Calculated properties

| compound | space group | system | method | remark | result |
|---|---|---|---|---|---|
| LuSbTe(001) slab | P4/nmm | - | r²SCAN+rVV10 | - | surface energy 0.56 J m-2 |
| AcScO₃ | R3̄c | - | DD-r²SCANH with spin-orbit coupling | - | excess of the smallest direct bandgap over the fundamental bandgap at the DD-r2SCANH level 0.00 eV |
| NaNbF₆ | R3̄ | - | r2SCAN | - | D_calc 2.72 g/cc |
| Rh₂HfSn(110) slab | Fm3̄m | - | learned potential, on a structure that it relaxed and DFT didn't | - | C adsorption energy from a machine-learned potential (structure relaxed with the same potential) 2.04 eV |
| LiGaGeO₄(112) slab | P4₁22 | - | r²SCAN+rVV10 | - | IE (semilocal DFT) 7.57 eV; electron affinity (semilocal DFT) 3.92 eV |
| AlHF₂ | Cc | - | r²SCAN+rVV10 | - | D_calc 2.78 g/cc; decomposition energy (negative if stable) 36 meV per atom; cohesive energy 4.56 eV atom⁻¹ |
| LiLaSnSb(111) slab | P4/nmm | - | PET-MAD | - | transition-state energy for NH₃ dissociation (MLIP energies and geometries) 0.10 eV; MLIP molecular adsorption energy of NH₃ (MLIP-relaxed structures) -1.07 eV; co-adsorption energy of neighbouring NH₃ fragments from a machine-learning interatomic potential at its own optimised geometries -0.69 eV |
| SiO₂ (ATS topology) at T = 300 K and p = 8 bar | - | CF4 alone | VASP (rev-vdW-DF2) | - | intracrystal diffusional barrier 1.97 RT |
| H₂N–Si–S–Si(O)–OCH₃ surface dimer under −1% strain | - | - | PBE | - | strain and steric energy penalty 1.07 eV per dimer; IP 3.88 eV |
| AlTaO₄ | I4₁md | - | r2SCAN | - | calculated energy gap 3.22 eV |
| Sr impurity in Al₃₀Ga₆N₃₆ | - | - | HSE06 with charge correction, and PBE+U band edges corrected to HSE06 | - | trap level above the valence band edge 1.486 eV |
| PdO₂(110) slab | Pnnm | another cut | r2SCAN | may be polar | surface energy 1.28 J m-2 |